Fe$_3$Al$_2$Si$_3$ (P$\bar{1}$, triclinic), point defect Br$_{Si}$ (6-fold site), 1 out of 12 by rMS-RPBEl -> cell spin magnetic moment 1 μB, maximum atom-resolved spin moment 1.045 μB
TiZnBi (I4/mmm) by PET-OMat-S (machine-learned potential) -> Hill-averaged shear modulus G$_H$ 23.54 GPa, polycrystalline Young's modulus (Hill) 62.54 GPa, second-order elastic constant C$_{11}$ 97.06 GPa, second-order elastic constant C$_{12}$ 50.79 GPa, second-order elastic constant C$_{13}$ 40.93 GPa, second-order elastic constant C$_{33}$ 89.37 GPa
La$_4$Pt$_3$Cu (Pmm2, orthorhombic), point defect Al$_{Pt}$ (site 3 of 3), 1 out of 12 by r²SCAN+SOC -> mean density of states in a window of roughly ±0.4 eV centred on E$_F$ 0.745 states/eV per atom
K2In2IBr5 (P1) by hybrid DFT (HSE06) -> E$_f$ -1.3 eV per atom
HfVSe$_4$ (P2$_1$/m, monoclinic), two-dimensional structure, 2 layers thick by HSE06+D3(BJ) (remark: doubtful: the cells may be in different spin or electronic states, so their differences needn't come from the stated change) -> mean density of states in a window of roughly ±0.2 eV centred on E$_F$ 0.172 states/eV per atom, spin polarisation of the electronic states near the Fermi level 35.34 %, maximum atom-resolved spin moment 1.563 μB
Ta$_8$Cr (I4/mmm, tetragonal), (110)-oriented surface, 13.8 Å thick layer by DFT (PBEsol) -> WF 4.8 eV
BaCo$_2$P$_4$ (I4/mmm, tetragonal) by SG4 -> mean density of states in a window of roughly ±0.4 eV centred on E$_F$ 0.598 states/eV per atom
HfPt$_2$S$_3$Se$_3$ (P3m1, trigonal) by OFR2 -> calculated widest gap in the density of states around E$_F$ 0.407 eV, calculated E$_{gap}$ (HOMO-LUMO) 0.407 eV
Ba$_2$HfO$_4$ (I4/mmm, tetragonal) by HSE06@PBE -> calculated band gap E$_g$ 5.0 eV
scrutinyite (PbO$_2$), (010)-oriented surface, 8.9 Å thick layer by DFT (PBEsol) -> surface energy 1.0 J/m²
Sc3RuPt2 (P-3m1), (10-10) surface, 7.9 Å film by r²SCAN+SOC -> WF 3.6 eV
BaPt$_2$ (Fd$\bar{3}$m, cubic) by optB86b-vdW -> mean density of states in a window of roughly ±0.4 eV centred on E$_F$ 0.483 states/eV per atom